Calculated properties

[r²SCAN] Y7ZrW4N16 (space group R-3m) (remark: the magnetic order is undecided): total magnetic moment per atom = 0.0 μB/atom
[optB86b-vdW] InSbSeS2 (space group P3m1): total magnetic moment per atom = 0.0 μB/atom